According to PBEsol, H atoms randomly occupying interstitial sites in nickel monosilicide (NiSi) in Pnma (c = 6.2/100 per lattice site) has a closest H···H contact of 2.98 Å, a smallest separation between any hydrogen atom and its nearest nickel neighbour of 1.64 Å, a smallest separation between any hydrogen atom and its nearest silicon neighbour of 1.91 Å, a closest Ni···Ni contact of 2.59 Å, a smallest separation between any nickel atom and its nearest silicon neighbour of 2.21 Å and a closest Si···Si contact of 2.54 Å.